[r²SCAN] InScSiGeO7 [C2], C2 atomic arrangement with 100% mixed pairs: relative energy vs. P1 ordering = 0.747 meV atom⁻¹
[MACE-MPA-0 (machine-learned potential)] GaInSb2 [Cm], R3m atomic arrangement: relative energy vs. P1 ordering = 7.944 meV atom⁻¹
[PBE+D3(BJ)] GaAlAs2 [Cm], R3m order (remark: doubtful: it includes the strain energy of another functional's geometry): relative energy vs. P1 ordering = -0.608 meV atom⁻¹